DFT results

intermetallic Fe2Rh5Ir5 (P-1), Ir-193 Moessbauer spectrometry by r²SCAN -> average isomer shift relative to Ir metal 0.56 mm/s
intermetallic FeNiIr6 (P4/mmm), Ir-193 Moessbauer spectrometry by r²SCAN -> average isomer shift relative to Ir metal 0.35 mm/s
intermetallic Sc4Ir7Ga6 (Im-3m), Ir-193 Moessbauer spectrometry by r²SCAN -> average isomer shift relative to Ir metal 0.17 mm/s
intermetallic La3ScIr8 (R3m), Ir-193 Moessbauer spectrometry by r²SCAN -> average isomer shift relative to Ir metal 1.06 mm/s
intermetallic Zr4MnIr3 (I4/mmm), Ir-193 Moessbauer spectrometry by r²SCAN -> average isomer shift relative to Ir metal 1.88 mm/s
intermetallic CaLa5Ir4 (C2/m), Ir-193 Moessbauer spectrometry by r²SCAN -> average isomer shift relative to Ir metal 2.69 mm/s
intermetallic Mg5TiIr6 (Immm), Ir-193 Moessbauer spectrometry by r²SCAN -> average isomer shift relative to Ir metal 0.09 mm/s
YScIr2Ga4 (Amm2), 193Ir Mössbauer spectrum by r²SCAN -> average isomer shift relative to Ir metal 0.53 mm/s
intermetallic La3Mg4Ir4 (Immm), Ir-193 Moessbauer spectrometry by r²SCAN -> average isomer shift relative to Ir metal 1.95 mm/s
strontium iridium platinum arsenide (Sr2Ir3PtAs4) (P-4m2), Ir-193 Moessbauer spectrometry by r²SCAN -> average isomer shift relative to Ir metal -0.23 mm/s
intermetallic FeIr2Pt (I-4m2), Ir-193 Moessbauer spectrometry by r²SCAN -> average isomer shift relative to Ir metal 0.02 mm/s
intermetallic TiIr6Ga5 (Immm), Ir-193 Moessbauer spectrometry by r²SCAN -> average isomer shift relative to Ir metal -0.69 mm/s
Ca2Ir3AgSn4 (P-4m2), 193Ir Mössbauer spectrum by r²SCAN -> average isomer shift relative to Ir metal 0.13 mm/s
titanium iridium phosphide (TiIrP) (P21/m), Ir-193 Moessbauer spectrometry by r²SCAN -> average isomer shift relative to Ir metal -0.38 mm/s
Nb4WIr5 (P4/mmm), 193Ir Mössbauer spectrum by r²SCAN -> average isomer shift relative to Ir metal 1.03 mm/s
VRhIr6 (P4/mmm), 193Ir Mössbauer spectrum by r²SCAN -> average isomer shift relative to Ir metal 0.50 mm/s
Ba4CeIr3O12 (C2/m), 193Ir Mössbauer spectrum by r²SCAN -> average isomer shift relative to Ir metal -0.81 mm/s
MnFe2Ir5 (Pbam), 193Ir Mössbauer spectrum by r²SCAN -> average isomer shift relative to Ir metal 0.47 mm/s
intermetallic NbIrZn (P-62m), Ir-193 Moessbauer spectrometry by r²SCAN -> average isomer shift relative to Ir metal 0.83 mm/s
zirconium iridium silicide (ZrIr6Si4) (P-6m2), Ir-193 Moessbauer spectrometry by r²SCAN -> average isomer shift relative to Ir metal -0.52 mm/s
Ir3Te4Se2 (C2/m), Ir-193 Moessbauer spectrometry by r²SCAN -> average isomer shift relative to Ir metal -0.68 mm/s
intermetallic W2RuIr5 (Amm2), Ir-193 Moessbauer spectrometry by r²SCAN -> average isomer shift relative to Ir metal 0.56 mm/s
intermetallic Zr2NbIr9 (P4/mmm), Ir-193 Moessbauer spectrometry by r²SCAN -> average isomer shift relative to Ir metal 0.60 mm/s
Ru3Ir5 (Pmm2), 193Ir Mössbauer spectrum by r²SCAN -> average isomer shift relative to Ir metal 0.24 mm/s
yttrium iridium indium silicide (Y2Ir5InSi2) (P4/mbm), Ir-193 Moessbauer spectrometry by r²SCAN -> average isomer shift relative to Ir metal -0.25 mm/s
intermetallic Zr6Ir5Cu (Immm), Ir-193 Moessbauer spectrometry by r²SCAN -> average isomer shift relative to Ir metal 1.57 mm/s
ordered SrIr2Sb0.5As1.5 (P-4m2), Ir-193 Moessbauer spectrometry by r²SCAN -> average isomer shift relative to Ir metal -0.58 mm/s
calcium niobium iridium germanide (Ca2NbIr4Ge3) (P-4m2), Ir-193 Moessbauer spectrometry by r²SCAN -> average isomer shift relative to Ir metal 0.44 mm/s
Cr2Os3Ir3 (Pm), 193Ir Mössbauer spectrum by r²SCAN -> average isomer shift relative to Ir metal 0.87 mm/s
Ca2Ir2ZnAl3 (Cm), 193Ir Mössbauer spectrum by r²SCAN -> average isomer shift relative to Ir metal 1.30 mm/s
calcium copper iridium oxide (Ca5Cu2Ir2O12) (P1), Ir-193 Moessbauer spectrometry by r²SCAN -> average isomer shift relative to Ir metal 0.15 mm/s
intermetallic ScHf2Ir9 (P4/mmm), Ir-193 Moessbauer spectrometry by r²SCAN -> average isomer shift relative to Ir metal 0.59 mm/s